Calculated properties

crystal; space group; system; method; remark; result
monoclinic ordered Si0.5Sn0.25Ge0.25; Cc; +1% [001] uniaxial strain; r2SCAN; without LO-TO splitting; highest zone-center phonon frequency 476 cm-1
orthorhombic LiCa2Mg3Au6; Cmmm; -; r2SCAN; -; "density 9.544 g/cm³; mean distance to the nearest neighbour 2.837 Å; lattice constant a 4.777 Å; lattice constant b 14.21 Å; lattice constant c 6.876 Å; mean distance from Ca to its 14 nearest neighbours 3.215 Å"
Cs2Sn2Br4ClI; Amm2; -; EV93; -; hole mass (harmonic mean over directions) 0.156 m_e
rhombohedral BaSrPdZn; R3m; -; PBEsol; doubtful; "mean Fermi velocity 3.164 10⁵ m/s; resistivity times mean free path, ρλ (along c) 34.03 10⁻¹⁶ Ω m²"
Ba3PbZr2O9; P-3m1; -; LAK; -; theoretical band gap 3.68 eV
trigonal Lu3AsS2; P-3m1; -; r2SCAN; -; phonon-limited resistivity at 300 K 26.2 μΩ cm
monoclinic B4AsP3; Cm; -; PET-OMAD-S (machine-learned potential); -; "longitudinal speed of sound in a polycrystal 9.407 km/s; transverse speed of sound in a polycrystal 5.898 km/s; elastic Debye temperature 843.1 K"
InGa3Al2P4As2; Cm; -; PBEsol; -; "Vickers hardness (empirical estimate) 6.484 GPa; longitudinal speed of sound in a polycrystal 5.694 km/s; transverse speed of sound in a polycrystal 3.227 km/s; elastic Debye temperature 382.0 K"